* monoclinic HfO2 [P21/c], Zr on Hf's site next to interstitial Cu, charge 0, spin 1/2, about C1 symmetry, nucleus: Hf with 7 O at 2.04 to 2.25 Å, 3.41 Å from the atom with the most spin: r2SCAN on HSE06 geometries (remark: hardly checked against measurements for such a metal; this charge is never the stable one; the isotropic part lacks core polarization) A_iso(¹⁷⁷Hf) 19.1 MHz, ¹⁷⁷Hf anisotropic hyperfine parameter b (A∥ = a + 2b) -0.61 MHz